Computed values

MgZnHf2O6 (R3)
functional: SevenNet-0+D3(BJ) (machine-learned potential)
compression modulus: 158 GPa